Simulation summary

formula; symmetry; case; functional; remark; minimum atomic pair distance r_min [Å]
InN2Sc; #12; -; DFT-LDA; -; 2.210
monoclinic O2Zr; -; -; DFT (PBE); -; 2.059
TaNb2N3; Cm; -; DFT (PBEsol); -; 2.201
WGeSi; Cm; -; DFT (PBEsol); -; 2.613
(11-20) GaHSiSr surface; #156; 8.4-Å-thick slab; r2SCAN meta-GGA; doubtful; 1.623
Pb6S5Se; #12; -; DFT (PBE); -; 2.973
Al2B2As3Sb; Cm; -; DFT (PBEsol); -; 2.088
LaLuO6Y2; #8; -; r2SCAN meta-GGA; -; 2.193
beta-Ag2Te; P21/c; -; DFT (PBE); -; 2.868
NaCuO2; C2/m; -; DFT (PBE); -; 1.851
CdMgO3Zn; #11; -; r2SCAN meta-GGA; -; 2.085
N5Nb2Ta2Ti; #12; -; DFT (PBEsol); -; 2.087
HfNb3Ti2C6; C2/m; -; DFT (PBEsol); -; 2.159
Mo2W3; #12; -; DFT (PBEsol); -; 2.719
WMoSi4; P21/m; -; DFT (PBE); -; 2.595
SnGeO4; P21/c; -; DFT (PBE); -; 1.881
Ni5Pd2; #12; -; DFT (PBEsol); -; 2.505
Mo5W; #12; -; r2SCAN meta-GGA; -; 2.731
La4OS5; #8; -; DFT (PBE); -; 2.228
GeNi2Si; #11; -; DFT-LDA; -; 2.241
BaSnS2; P21/c; -; DFT (PBEsol); -; 2.539
HfO6Sr2Zr; #14; -; DFT (PBE); -; 2.102
Ni3Sn4; #12; -; DFT (PBEsol); -; 2.516
Ta2NbC3; C2/m; -; DFT (PBEsol); -; 2.205